Computed values

Within DFT-r2SCAN, Li2BeH4 (space group Pc) (no spin) is found to have a density of 0.70 g/cm³ and an E_coh per atom of 2.65 eV per atom.

LiYCl4 (space group P2/c) was studied in r2SCAN+rVV10, where its density equals 3.04 g/cm³, its energy relative to the most stable decomposition products equals 27 meV per atom and its E_coh per atom equals 4.35 eV per atom.

Hf2BCl2 (space group R-3m) was studied in r2SCAN+rVV10, where its density equals 7.86 g/cm³, its energy relative to the most stable decomposition products equals 134 meV per atom, its E_coh per atom equals 5.94 eV per atom and its electronic density of states at the Fermi level N(EF) equals 0.36 per eV per atom.

Within DFT-r2SCAN, PrPdZn4 (space group P-6m2) is found to have a density of 8.00 g/cm³, an energy relative to the most stable decomposition products of 1 meV per atom and an electronic density of states at the Fermi level N(EF) of 0.44 per eV per atom.

PdAlSi (space group F-43m) was studied in DFT-PBE, where its density equals 5.41 g/cm³, its energy relative to the most stable decomposition products equals 117 meV per atom, its E_coh per atom equals 4.39 eV per atom and its electronic density of states at the Fermi level N(EF) equals 0.34 per eV per atom.

CaAs (space group P-62m) was studied in r2SCAN+rVV10, where its density equals 3.67 g/cm³, its energy relative to the most stable decomposition products equals -35 meV per atom and its E_coh per atom equals 3.93 eV per atom.

KVOF4 (space group P21/c) was studied in r2SCAN+rVV10, where its density equals 3.14 g/cm³, its energy relative to the most stable decomposition products equals -70 meV per atom and its E_coh per atom equals 4.84 eV per atom.

Within DFT-r2SCAN, ZrNbGe2 (space group Cmcm) is found to have a density of 7.33 g/cm³, an energy relative to the most stable decomposition products of 195 meV per atom, an E_coh per atom of 5.50 eV per atom and an electronic density of states at the Fermi level N(EF) of 0.54 per eV per atom.

Within DFT-r2SCAN, Li2PoO3 (space group C2/c) is found to have a density of 6.48 g/cm³, an energy relative to the most stable decomposition products of 97 meV per atom and an E_coh per atom of 3.85 eV per atom.

Within DFT-r2SCAN, LaRu2B2 (space group Fddd) is found to have a density of 7.97 g/cm³, an energy relative to the most stable decomposition products of -64 meV per atom, an E_coh per atom of 6.37 eV per atom and an electronic density of states at the Fermi level N(EF) of 0.38 per eV per atom.

Within r2SCAN+rVV10, Heusler ScPd2Ga is found to have a density of 8.64 g/cm³, an energy relative to the most stable decomposition products of -14 meV per atom, an E_coh per atom of 4.91 eV per atom and an electronic density of states at the Fermi level N(EF) of 0.46 per eV per atom.

Li2MnF4 (space group Cmmm) was studied in r2SCAN+U, where its density equals 3.11 g/cm³ and its energy relative to the most stable decomposition products equals 129 meV per atom.

Within r2SCAN+rVV10, rhodium oxyhydroxide (RhO(OH)) (space group R3m) is found to have a density of 6.15 g/cm³, an energy relative to the most stable decomposition products of 63 meV per atom and an E_coh per atom of 4.45 eV per atom.

BaHg (space group Pm-3m) was studied in DFT-PBE, where its density equals 7.55 g/cm³, its energy relative to the most stable decomposition products equals -89 meV per atom, its E_coh per atom equals 1.58 eV per atom and its electronic density of states at the Fermi level N(EF) equals 0.71 per eV per atom.

Within DFT-r2SCAN, NaBa4B3N6 (space group Im-3m) is found to have a density of 4.62 g/cm³, an energy relative to the most stable decomposition products of -39 meV per atom and an E_coh per atom of 5.22 eV per atom. Measurements on NaBa4B3N6 (Im-3m) find a density of 4.61 g/cm³ (cubic, calculated from X-ray cell).

Na2CdZnF6 (space group R3) was studied in DFT (LDA), where its density equals 4.52 g/cm³.

TbCo2Si2 (space group I4/mmm) was studied in DFT-r2SCAN, where its density equals 7.65 g/cm³, its energy relative to the most stable decomposition products equals -93 meV per atom and its electronic density of states at the Fermi level N(EF) equals 0.44 per eV per atom.

CsBi2CuS4 (space group Cmc2_1) was studied in r2SCAN+rVV10, where its density equals 5.96 g/cm³, its energy relative to the most stable decomposition products equals 3 meV per atom and its E_coh per atom equals 3.46 eV per atom.

Fr4CdP2 (space group Pnnm) was studied in r2SCAN+rVV10, where its density equals 5.51 g/cm³ and its energy relative to the most stable decomposition products equals 57 meV per atom.

CsTeO2F (space group Cm) was studied in DFT-r2SCAN, where its density equals 4.87 g/cm³, its energy relative to the most stable decomposition products equals 61 meV per atom and its E_coh per atom equals 3.66 eV per atom.

Within DFT-r2SCAN, Ag3Sn (space group P6_3/mmc) is found to have a density of 9.74 g/cm³, an energy relative to the most stable decomposition products of 24 meV per atom, an E_coh per atom of 2.94 eV per atom and an electronic density of states at the Fermi level N(EF) of 0.27 per eV per atom. In the lab, Ag3Sn (Cu3Ti type (oP8), Pmmn) shows a density of 9.93 g/cm³.

cobalt oxyhydroxide (CoO(OH)) (space group R3m) was studied in r2SCAN+rVV10, where its density equals 5.02 g/cm³ and its E_coh per atom equals 4.55 eV per atom. Experiment gives CoO(OH) (heterogenite, R-3m) a density of 4.931 g/cm³ (calculated from X-ray cell).

Within DFT-r2SCAN, Ta2NbO3 (space group P4/mmm) is found to have a density of 11.18 g/cm³, an energy relative to the most stable decomposition products of 14 meV per atom, an E_coh per atom of 7.33 eV per atom and an electronic density of states at the Fermi level N(EF) of 0.29 per eV per atom.

Within r2SCAN+rVV10, AgInSiTe4 (space group I-4) is found to have a density of 5.71 g/cm³, an energy relative to the most stable decomposition products of -7 meV per atom and an E_coh per atom of 3.19 eV per atom.

Within DFT-r2SCAN, LiBaPt (space group P-6m2) is found to have a density of 7.32 g/cm³, an energy relative to the most stable decomposition products of 74 meV per atom, an E_coh per atom of 3.66 eV per atom and an electronic density of states at the Fermi level N(EF) of 0.76 per eV per atom.

Li2Ca4Si2O9 (space group I-42m) was studied in DFT-r2SCAN, where its density equals 3.05 g/cm³ and its E_coh per atom equals 5.80 eV per atom.

RbAuTe (space group Cmcm) was studied in r2SCAN+rVV10, where its density equals 5.82 g/cm³ and its E_coh per atom equals 3.10 eV per atom.

cubic elpasolite Cs2KInCl6 was studied in r2SCAN+rVV10, where its density equals 3.28 g/cm³, its energy relative to the most stable decomposition products equals -1 meV per atom and its E_coh per atom equals 3.36 eV per atom.

Within DFT-PBEsol, Zr3Ge (space group Cmcm) is found to have a density of 7.00 g/cm³ and an electronic density of states at the Fermi level N(EF) of 1.09 per eV per atom.

Y4Nb3O12(AsO4) (space group P-4) was studied in r2SCAN+rVV10, where its density equals 5.52 g/cm³ and its E_coh per atom equals 6.90 eV per atom.

BeAs2 (space group C222_1) was studied in DFT-r2SCAN, where its density equals 4.29 g/cm³, its energy relative to the most stable decomposition products equals 60 meV per atom and its E_coh per atom equals 3.36 eV per atom.

Lu(BF4)F2 (space group P-4m2) was studied in DFT-r2SCAN, where its density equals 4.36 g/cm³, its energy relative to the most stable decomposition products equals 106 meV per atom and its E_coh per atom equals 5.59 eV per atom.